First-principles data

DFT (r2SCAN) run on K3Ta2NbO9 (space group Cmmm) (remark: doubtful) finished: orientationally averaged effective hole mass (harmonic average) = 1.476 m₀